First-principles data

PBEsol run on amorphous SiO2 with 4.1 OH per nm², band of the O-H stretch of OH bonded to Si (one mode per cell) at the reacting site before the step (O)2Hf(NEtMe)2* + H2O → (O)2Hf(NEtMe)(OH)* + HNEtMe (earlier: Hf(NEtMe)4 binds at O-H and loses NEtMe as HNEtMe, then the grafted group loses NEtMe as HNEtMe to another O-H), 1.5 nm² cell (remark: one small patch, and a learned potential made the glass) finished: average interatomic distance in the bonds that stretch = 0.971 Å
rev-vdW-DF2 run on amorphous InGaZnO4 with 6.9 OH per nm², band of the antisymmetric Sn-C stretch of CH3 bonded to Sn (2 modes per cell) at the reacting site before the step O-SnMe3* + H2O → O-SnMe2(OH)* + CH4 (earlier: SnMe4 binds at O-H and loses Me as CH4), 1.2 nm² cell (remark: one small patch, and a learned potential made the glass) finished: average interatomic distance in the bonds that stretch = 2.155 Å